SrZrPI (space group R3m) by DFT (PBEsol) => energy of formation -1.16 eV/atom
HfZr2N (space group Immm), neutral Hf vacancy, 36-atom cell, from the pure elements by DFT (r2SCAN) => defect formation energy 3.94 eV
HfZrTiN3 (space group P-6m2), O substituting for N (next to 3 Hf, 2 N and 3 Ti), 1 out of 24 by DFT (PBEsol) => substitution energy -1.67 eV
Cu3Au-type Pt3In, (311) surface plane, 4.8 Å thick film by hybrid DFT (HSE06) => computed band gap 0.00 eV; vs lab value: bulk Pt3In (Cu3Au type, Pm-3m): band gap 0 eV (a metal, no gap)
TaRhNiZn (space group I-4m2), Ti substituting for Ta, 1 in 8 by hybrid DFT (HSE06) (remark: doubtful: the average over energy may be far from the value at the Fermi level itself, and can even change the other way) => density of states within about 0.4 eV of the Fermi level 0.196 states/eV per atom
UCu2As2 (space group P-3m1), (11-20) surface plane, 4.0 Å thick film by HSE12s => net moment 0.40 μB/atom
Eu (space group P63/mmc) by PBEsol+SOC => density of states within about 0.2 eV of the Fermi level 2.857 states/eV per atom, largest spin moment on one atom 6.692 μB, largest orbital moment on one atom, in size 0.281 μB; vs lab value: Eu (bcc, Im-3m): ordered moment 5.9 μB (for Eu, neutron diffraction)
ZrNb3N4 (space group P-6m2), B substituting for N (next to 6 Nb), 1 in 16 by hybrid DFT (HSE06) => substitution energy 1.76 eV